{"compound": "ordered CdSe₀.₂₅Te₀.₇₅", "space_group": "Pm", "method": "DFT-PBEsol", "V/N [Å3/atom]": 32.8}
{"compound": "InAl3C3", "space_group": "P-6m2", "system": "+1.5% uniaxial strain along [1-100]", "method": "LAK", "calculated band-gap energy [eV]": 0.00}